{"compound": "beta-Si3N4", "system": "B substitutional on Si next to a C substitutional on Si (B_{Si}–C_{Si}), μ_tot(q = 0) = 1 μB, μ_tot(q = -1) = 0 μB, q = 0 in a metastable atomic configuration", "method": "DFT-HSE06", "remark": "the pair isn't bound at some charges; such energies were too low in their lab check", "vertical emission energy for radiative electron capture at charge state 0 [eV]": 4.06, "vertical excitation energy from the VBM to the defect level, initial charge state 0 [eV]": 1.71}
{"compound": "aqueous-phase rupture of the Ge–N linkage in GeF3-NHGe(OH)3, a molecular model of surface-oxidised germanium nitride, by HF together with H3O⁺", "system": "associative mechanism, 3 additional explicit waters, preformed etchant complex at 1 mol/L", "method": "PBE0-D3(BJ)/SMD//B3LYP-D4", "remark": "this method missed its lab check; the change with temperature is unreliable; rough, as its top isn't a saddle", "log10(k_Eyring/s⁻¹) per bond at 80 °C with 1 mol/L pre-associated etchant": 6.5}
{"compound": "Y interstitial in a-Si2N2O", "system": "electron chemical potential at midgap", "method": "DD-PBE0 on r²SCAN geometries", "remark": "not checked against measurements; a learned potential made the glass; the guest binds to a flaw of the glass in some cells", "lowest-energy charge state [e]": 1}
{"compound": "amorphous In-Ga oxide (In:Ga = 2:1)", "system": "Ga atom (bonded to 5 O; 3.52 Å from the defect) at an O vacancy (charge +2; the missing O was bonded to 3 In and 1 Ga; nearest metals In at 2.3 Å, Ga at 2.4 Å, In at 2.5 Å, In at 3.2 Å and Ga at 3.5 Å)", "method": "DFT-r2SCAN", "remark": "not checked against measurements; a learned potential made the glass; without the cell's charged background, about 0.2 eV higher per unit of positive charge; with the core hole its sign may differ", "Ga 1s binding energy shift without final-state effects, relative to the Ga average in the defect-free film [eV]": 0.33, "initial-state gallium 1s core-electron binding energy minus that of the same atom without the defect [eV]": 0.29}
{"compound": "an adatom of In on free-standing monolayer 1T-HfSe2", "method": "DFT-HSE06", "remark": "such sites, shapes and spins missed their lab check", "spin magnetic moment per supercell, charge state +1 [μ_B]": 0.0, "nearest-neighbor In–Se distance in charge state +1 [Å]": 3.07, "In height above the top atomic layer in charge state +1 [Å]": 2.17, "net atomic charge of In from Bader analysis, charge state +1 [e]": 0.76}
{"compound": "cleavage of the ring–SiCl3 bond in cyclo[C(CH3)(SiCl3)CHCHCHCH]*, giving (MeCp)* and SiCl3*, on the (021) face of ZrSi2 terminated by Si (axes c < a < b)", "method": "r²SCAN+rVV10//rev-vdW-DF2", "remark": "the same calculation in rev-vdW-DF2 missed its lab check; further bonds break past the saddle", "intrinsic activation energy of the surface step, from the adsorbed reactant [eV]": 1.57, "E_a,app (from the gas-phase reactant) [eV]": 0.33}
{"compound": "bare (001) surface of C54-TiSi2", "system": "surface Si atom (bonded to 2 Si and 3 Ti, and to S of the adsorbate; 0.1 Å below the adsorbate-free surface's top heavy atom) beside reacted SF4 (split into S (on Si and Ti), 3 × F (on Ti) and F (on Si and Ti)), areal coverage of 0.64 per square nanometer", "method": "r²SCAN ΔSCF on r²SCAN+rVV10 geometries", "remark": "its lab check passed, but had no case like this; the thin slab distorts; the surface is metastable, as it has a lower form; other products may be lower", "Si 2p3/2 core-level binding energy (CLBE, Fermi-level reference, aligned to one measured peak) [eV]": 99.65, "Si 2p3/2 binding energy shift relative to the substrate peak [eV]": 0.68, "Si 2p3/2 core-level shift excluding final-state screening, relative to the same line of the substrate [eV]": 0.70, "final-state relaxation term in BE(Si 2p3/2) − BE(substrate Si 2p3/2) [eV]": -0.02}
{"compound": "Al-terminated NiAl(100) slab carrying adsorbed Al(N(CH3)2)F2", "method": "optB88-vdW//rev-vdW-DF2", "remark": "the same calculation in rev-vdW-DF2 missed its lab check", "E_ads (negative if bound) [eV]": -3.18, "E_f [Al(s)/CH4(g)/NH3(g)/HF(g)/H2(g) references] [eV]": -4.51}
{"compound": "AlSb (F-43m) with a substitutional beryllium concentration of 1.1×10²¹ cm⁻³ (6.25% of the aluminum sublattice)", "system": "periodically arranged neutral impurities, cell dimensions from r2SCAN+rVV10 for the undoped crystal, no spin-orbit interaction", "method": "TASK on r²SCAN geometries", "remark": "not checked against measurements", "Ω_cell × rms hole–dopant matrix element M_kk′ for k and k′ 0.72 Å⁻¹ apart at 0.22 eV from the band edge [eV Å³]": 45}
{"compound": "zinc-blende BAs", "system": "C substitutional on As next to a B vacancy defect (C_{As}–Vac_{B}), charge -1, C3v symmetry, atom: the defect's C, with 3 B as neighbours", "method": "DFT-r2SCAN", "remark": "the ground state's spin is unsure; another spin is lower in r2SCAN", "maximum eigenvalue of the atom's 3×3 on-site Hessian block (all other atoms frozen) [eV/Å²]": 23.1, "middle eigenvalue of the on-site force-constant matrix with all other atoms held fixed [eV/Å²]": 23.1, "self-force constant along the softest principal axis with the rest of the lattice frozen [eV/Å²]": 10.5}
{"compound": "a-Ga-Zn-O (cation ratio Ga:Zn = 1:1)", "system": "O atom (bonded to 2 Ga and 1 Zn; 3.09 Å from the defect) at an O vacancy (charge 0; the missing O was bonded to 3 Ga; nearest metals Ga at 1.5 Å, Ga at 1.9 Å, Ga at 2.1 Å, Zn at 3.2 Å and Zn at 3.6 Å)", "method": "LAK on r²SCAN geometries", "remark": "such values missed their lab check; a learned potential made the glass; includes a lasting rearrangement of the glass", "electric quadrupole coupling constant C_Q of the O-17 nucleus [MHz]": 5.34}
{"compound": "a-In-Ga-O (cation ratio In:Ga = 1:2)", "system": "O atom (bonded to 1 In and 2 Ga; 2.65 Å from the defect) at interstitial H (charge +1; as a hydroxyl; nearest metals Ga at 2.2 Å, Ga at 2.4 Å, Ga at 2.7 Å, Ga at 2.7 Å and Ga at 2.8 Å)", "method": "LAK on r²SCAN geometries", "remark": "such values missed their lab check; a learned potential made the glass; includes a lasting rearrangement of the glass", "electric quadrupole coupling constant C_Q of the O-17 nucleus [MHz]": 5.39}